{"compound": "monoclinic Al₆Sr₂Zn", "space_group": "C2/m, no. 12", "system": "on the lattice of Ca2ZnAl6", "method": "optPBE-vdW", "N(E) within ~0.2 eV of E_F [states/eV per atom]": 0.361}
{"compound": "trigonal InKMoO₈W", "space_group": "P3m1, no. 156", "method": "PET-OMat-S (machine-learned potential)", "bulk modulus K [GPa]": 31}
{"compound": "cubic ordered ScAl₀.₅In₀.₅", "space_group": "Fm3̄m, no. 225", "method": "PBEsol", "calculated VBM–CBM gap [eV]": 0.00}
{"compound": "monoclinic Ba₂NiO₄Sr", "space_group": "C2/c, no. 15", "method": "PBEsol", "shear modulus (VRH average) [GPa]": 38.71, "modulus of elasticity (Hill average) [GPa]": 100.5, "largest normal-mode wavenumber at the simulation cell's Brillouin-zone center [cm-1]": 612.7, "largest local spin magnetic moment μ_spin [μB]": 1.232, "alloy formation enthalpy from the R3̄c parent compounds Ba₃NiO₄ and Sr₃NiO₄ [meV atom⁻¹]": 15.58, "Poisson's ratio (Voigt–Reuss–Hill average)": 0.298}
{"compound": "VReP2", "space_group": "P-3m1", "method": "HSEsol", "calculated VBM–CBM gap [eV]": 0.00}
{"compound": "hexagonal Al₃Ir₂Mg₃Rh", "space_group": "P6̄2m, no. 189", "method": "PET-OMAD-S (machine-learned potential)", "enthalpy of formation [eV atom⁻¹]": -0.54}
{"compound": "orthorhombic O₂S", "space_group": "P2₁2₁2₁, no. 19", "system": "at 4 GPa", "method": "rVV10", "lowest optical phonon frequency at Γ (imaginary shown as negative) [cm-1]": 81.63}
{"compound": "MoGeO2", "space_group": "R-3m", "system": "-2% uniaxial strain along [11-20]", "method": "PBEsol", "mean atomic volume [Å^3/atom]": 11.6}
{"compound": "TiFeCoSi", "space_group": "F-43m", "method": "PBEsol+SOC", "N(E) within ~0.2 eV of E_F [states/eV per atom]": 0.502, "largest local spin magnetic moment μ_spin [μB]": 0.578, "magnitude of the largest atomic orbital magnetic moment [μB]": 0.009}
{"compound": "trigonal F₂LiMn₃S₄", "space_group": "P3̄m1, no. 164", "system": "+2% uniaxial strain along [11-20], other dimensions held", "method": "rVV10", "lowest optical phonon frequency at Γ (imaginary shown as negative) [cm-1]": 26.95}
{"compound": "rhombohedral AsS₃Sc", "space_group": "R3c, no. 161", "method": "PBEsol", "static dielectric constant κ": 18.7}
{"compound": "monoclinic Al₂AsGaInP₃", "space_group": "Pm, no. 6", "method": "PET-MAD-S 1.6 (machine-learned potential)", "enthalpy of formation [eV atom⁻¹]": -0.54}
{"compound": "orthorhombic Al₂Cu₅Zn", "space_group": "Cmmm, no. 65", "system": "on the lattice of Ni5ZnAl2", "method": "r2SCAN", "N(E) within ~0.2 eV of E_F [states/eV per atom]": 0.222}
{"compound": "orthorhombic IrV", "system": "-0.5% uniaxial strain along [100]", "method": "SevenNet-l3i5 (machine-learned potential)", "remark": "doubtful: it relaxed to a cell whose proportions differ from the given one's by over 8%", "lowest optical phonon frequency at Γ (imaginary shown as negative) [cm-1]": 33.67}
{"compound": "trigonal BS", "space_group": "P3̄m1, no. 164", "method": "rev-vdW-DF2", "mean atomic volume [Å^3/atom]": 13.8}
{"compound": "CuInAl3GaO8", "space_group": "R3m", "system": "-1% biaxial strain in the (0001) plane", "method": "TASK", "calculated lowest direct band-gap energy E_dir [eV]": 0.677}